Computed values

BiPb2TaO6 (Pmm2)
functional: SevenNet-l3i5 (machine-learned potential)
E_form: -1.70 eV/atom

MoN2Ti (P-3m1, #164)
functional: PET-OMat-S (machine-learned potential)
E_form: -1.01 eV/atom